Calculated properties

Compound; Case; Functional; Remark; k∥ (Cartesian, interatomic, along the bond) [eV/Å²]
bare Ir(111); band of the Zn-C stretch of CH2 bonded to C and Zn (one mode per cell) at the reacting site after the step ZnEt2 → ZnEt* + Et*, 1.0 nm² cell; r2SCAN+rVV10; "noisy force constants; the product may have lower forms"; 9.2